According to r2SCAN+rVV10, Os4Te3Se5 (space group Pm) has a shear modulus of 93 GPa and a Young's modulus of 231 GPa.